MoF5 on the (110) surface of molybdenum precovered with 10.7 CO species per nm² (1.12 nm² of surface per periodic cell) was studied in r²SCAN+rVV10//rev-vdW-DF2 (remark: the same calculation in rev-vdW-DF2 missed its lab check on clean surfaces; an adsorbed state may be short-lived; it may split as it lands; it binds differently on the clean surface), where its change in adsorption energy from the clean surface (positive if weaker) equals 2.72 eV.
Within HSE06-D3(BJ)//r²SCAN+rVV10 with a ωB97M-V cluster correction, the etch step (*Ge)(*Si)(*SiF)GeF + HF(g) → (*Ge)(*Si)GeF2 + *SiHF (HF breaking the Ge-Si dimer bond) on Si0.5Ge0.5(100)-(2×1), with one F on each dimer atom (at the Ge that starts bonded to F at 1.75, Si at 2.40, Si at 2.47 and Ge at 2.44 Å, whose 2.47 Å bond breaks, 1.22 nm² cell) (remark: r2SCAN+rVV10 missed its lab check on barriers; one random arrangement of the alloy) is found to have an activation barrier (from the adsorbed state) of 1.79 eV, a transition-state energy (relative to the separated reactants) of 1.30 eV and a reverse barrier of 2.12 eV.
An O atom (bonded to 3 Ga; 3.64 Å from the defect) at an O vacancy (charge +2; the missing O was bonded to 1 In, 2 Ga and 1 Zn; nearest metals Ga at 1.9 Å, Zn at 2.2 Å, In at 2.3 Å, Ga at 2.4 Å and Ga at 3.5 Å) in amorphous In-Ga-Zn oxide (In:Ga:Zn = 1:4:1) was studied in DFT-r2SCAN (remark: not checked against measurements; a learned potential made the glass; includes a lasting rearrangement of the glass; without the cell's charged background, about 0.2 eV higher per unit of positive charge; with the core hole its sign may differ), where its initial-state O 1s binding-energy shift (relative to its element's mean in the defect-free film) equals -0.21 eV and its initial-state O 1s binding-energy shift (relative to the same atom without the defect) equals -0.19 eV.
Within HSE06-D3(BJ)//r²SCAN+rVV10, the reaction Bi (adatom) + Si (top layer) → Bi (top layer) + Si (adatom) (an adatom's exchange into the top layer) on biaxially strained (−1.5%) clean Si(001)-(2×1) (cell cross-section 2.29 nm² parallel to the surface) (remark: not checked against measurements; its electronic state is in doubt) is found to have a reaction energy of -0.19 eV.
An O atom (neighbours Ga at 1.82 Å (which has 4 O), Ga at 1.91 Å (5 O), Ga at 1.95 Å (5 O); 3.56 Å from the defect) at an O vacancy holding one H (charge -1; as H on metal; the missing O was bonded to 3 Ga; nearest metals Ga at 1.8 Å, Ga at 1.8 Å, Ga at 2.5 Å, Ga at 3.4 Å and Ga at 3.7 Å) in a-Ga-Zn-O (cation ratio Ga:Zn = 5:1) was studied in DFT-r2SCAN (remark: such values missed their lab check; a learned potential made the glass; metals trap two of the electrons), where its quadrupole coupling C_Q of ¹⁷O equals 5.12 MHz and its field-gradient asymmetry η equals 0.42.
Within PW6B95-D3(BJ)//ωB97X-D3(BJ), the reactant complex of the gas-phase reaction MoO2(acac)2 + C6H5OH → MoO2(OC6H5)(acac) + Hacac (singlet; second reactant: a molecular model of a phenolic hydroxyl; surface modeled: an oxidised carbon mask, or a resist; Hacac: acetylacetone (enol), acac: acetylacetonate) (remark: not checked against measurements) is found to have an enthalpy at 298 K relative to the separated reactants of -51.3 kJ/mol.
Within DFT-r2SCAN, the copper–nitrogen complex (CuZn–NO) in wurtzite ZnO in P63mc (most favourable atomic arrangement for each defect charge) (remark: not checked against measurements) is found to have a relaxation volume (charge -1, Fermi level at the valence band top) of -0.3 Å³, a relaxation volume (charge -1, Fermi level at the conduction band bottom) of -2.0 Å³, a slope of the formation energy with tensile biaxial strain in the (001) plane (charge -1, Fermi level at the valence band top) of -18 meV/% and a slope of the formation energy with tensile strain under uniaxial stress along [100] (charge -1, Fermi level at the valence band top) of -5 meV/%.
an SnS-type monolayer of Sn2SeTe (Sn and Se above, Sn and Te below) (polar distortion along the in-plane diagonal, lattice fully optimized) was studied in DFT (LDA) (remark: not checked against measurements), where its energy relative to the polar form equals 2.23 meV per 4-atom cell.
Within DFT-r2SCAN, a Ga atom (bonded to 5 O; to 4 O without the defect; 2.97 Å from the defect) at an O vacancy with one H 3.6 Å away (charge -1; as H on metal; the missing O was bonded to 1 In and 2 Ga; the metals nearest to the vacant site are In at 1.5 Å, Ga at 1.7 Å, In at 2.5 Å, Ga at 3.0 Å and Ga at 3.3 Å) in a-In-Ga-O (cation ratio In:Ga = 1:2) (remark: not checked against measurements; a learned potential made the glass; metals trap two of the electrons, and in HSE06 such forms are almost never as stable as charge +1; without the cell's charged background, about 0.2 eV higher per unit of positive charge; with the core hole its sign may differ) is found to have an initial-state Ga 1s binding-energy shift (relative to its element's mean in the defect-free film) of -0.03 eV and an initial-state Ga 1s binding-energy shift (relative to the same atom without the defect) of -0.37 eV.
The tin–vacancy complex (SnIn–VZn) in InGaZnO4 in P2/m (cation-ordered model, 6-fold O-coordinated In site, mean neighbour distance 2.19 Å, spin moment 1 μB at charge 0 and 0 μB at charge -1) was studied in DD-r²SCAN (remark: one charge is never the lowest (negative U); the carrier changes its orbital on the way; such barriers missed their lab check, and real ones can be far lower), where its classical capture barrier from the configuration-coordinate curves (electron capture at charge 0) equals 0.20 eV, its Marcus capture barrier (electron capture at charge 0) equals 0.27 eV and its Marcus capture barrier (hole capture at charge -1) equals 0.01 eV.
Within DFT-PBEsol, the band of the Si-O stretch of OH bonded to Si (mixed with the bend of OH bonded to Si; motion of the slab's own bonds; the lower in wavenumber of 2 such; one mode per cell) at the reacting site before the step O-MoCl4* + SiH4 → O-MoHCl3* + SiH3Cl (earlier: MoCl5 binds at O-H and loses Cl as HCl) on α-cristobalite SiO2(101) with 4.9 single silanols per nm² (1.6 nm² cell) (remark: not checked against measurements) is found to have an infrared intensity (per cell, field normal to the surface) of 27 km/mol.
the aqueous cleavage of the Si-O bond of Si(OH)F2-OSiH3 (a cluster model of SiO2) by OH⁻ (4 further explicit waters, etchant at 1 mol/L, associative path) was studied in PBE0-D3(BJ)/SMD//B3LYP-D4 (remark: this method missed its lab check; the change with temperature is unreliable), where its log10 of the Eyring rate per bond in s⁻¹ (80 °C, 1 mol/L of etchant) equals 4.4.